CsRb2AlSb2 [Ibam]
functional: r²SCAN+rVV10
electron mass (along a): 0.19 m_e
electron mass (along c): 0.24 m_e
electron mass (along b): 0.24 m_e

ScMgRhAu [F-43m, cubic]
functional: r²SCAN
wavelength (dip in reflectance): 490 nm
reflectance (dip in reflectance): 40 %

Y6RhPd2 [P21/c, monoclinic]
functional: r²SCAN
states at the Fermi level: 0.78 per eV per atom

Rb3PbNp2O9 [P-3m1, trigonal]
functional: r²SCAN+U
electrons per atom (filled shells, Np 6d): 1.7
band centre from the valence band top (filled shells, Np 6d): -3.75 eV
electrons per atom (filled shells, Np 5f): 3.6
band centre from the valence band top (filled shells, Np 5f): -2.23 eV
electrons per atom (filled shells, O 2p): 4.7
band centre from the valence band top (filled shells, O 2p): -2.69 eV

Ba3Mn2PtO9 [R-3m, rhombohedral]
functional: r²SCAN with spin–orbit coupling
magnetic anisotropy constant: -0.70 MJ/m³
magnetic anisotropy energy: -0.44 meV per magnetic atom

ScSeAt [Pmmn, orthorhombic]
functional: HSE06
computed band gap: 1.97 eV

AuSn2Sb2 [Pbam]
functional: r²SCAN+rVV10
electrons per atom (filled shells, Au 5d): 9.6
band centre from the Fermi level (filled shells, Au 5d): -5.09 eV
electrons per atom (filled shells, Sn 5s): 1.7
band centre from the Fermi level (filled shells, Sn 5s): -6.74 eV
electrons per atom (filled shells, Sn 5p): 2.3
band centre from the Fermi level (filled shells, Sn 5p): -3.52 eV

RbTl2VSe4 [I-42m, tetragonal]
functional: r²SCAN
r2SCAN gap without the coupling: 1.75 eV

K2FePu3O12 [C2/m, monoclinic]
functional: HSE06
computed least direct gap: 2.07 eV

Sr2ZnBi5 [I4mm, tetragonal]
functional: r²SCAN+rVV10
plasma frequency: 5.24 eV
rms Fermi velocity: 7.97 ×10⁵ m/s
resistivity times mean free path: 15.7 ×10⁻¹⁶ Ω m²
lowest plasma frequency: 4.13 eV
highest plasma frequency: 5.71 eV
resistivity times mean free path along best axis: 13.8 ×10⁻¹⁶ Ω m²

Pt12In3Ge [P4/mmm, tetragonal]
functional: r²SCAN
electrons per atom (filled shells, Ge 4s): 1.6
band centre from the Fermi level (filled shells, Ge 4s): -8.72 eV
electrons per atom (filled shells, Ge 4p): 2.5
band centre from the Fermi level (filled shells, Ge 4p): -5.35 eV

Y4FeZn [C2/c, monoclinic]
functional: r²SCAN
magnetic moment: 0.00 μB/atom

MgIr2Si [P4/mmm, tetragonal]
functional: r²SCAN
unscreened plasma energy of free electrons: 5.94 eV
least unscreened plasma energy over polarisations: 5.76 eV
sunlight absorbed by an opaque piece: 42 %
daylight through a 10 nm film: 36 %
mean interband ε2 from 800 to 2500 nm: 21

cubic perovskite KMnF3 [Pm-3m]
functional: r²SCAN+U
mean Bader basin volume (K): 19.2 Å³
mean Bader basin volume (Mn): 9.5 Å³
mean Bader basin volume (F): 15.1 Å³

KCo4(PO4)3 [Pnnm, orthorhombic]
functional: r²SCAN+U
mean Bader basin volume (K): 19.9 Å³
mean Bader basin volume (Co): 9.8 Å³
mean Bader basin volume (P): 2.8 Å³
mean Bader basin volume (O): 14.5 Å³

TiCr2P3 [Pm, monoclinic]
functional: r²SCAN
volume: 14.9 Å³/atom